transition-state theory on rev-vdW-DF2//r2SCAN+rVV10 gives the reaction O-H* + HfCl4 → O-HfCl3* + HCl at a full inhibitor layer of 1-hexyne (bound by BuCCH + OH* → C6H9* + H2O; 5.0 per nm²), less one molecule per cell, on amorphous HfO2 with 6.7×10¹⁴ OH/cm² (1.19 nm² surface unit cell, gas-phase pressure of 10 Pa) (remark: not checked against measurements; from a constrained structure, not a true saddle; one patch of a glass that a learned potential made; the true top may be higher; with estimated vibrations) an Arrhenius activation energy Ea with the adsorbed state as initial state, T = 250 °C of 0.40 eV, a decadic logarithm of the rate coefficient in s⁻¹ for reaction out of the adsorbed state at 250 °C of 7.6 and a base-10 logarithm of the reactive sticking coefficient, 250 °C of -5.1.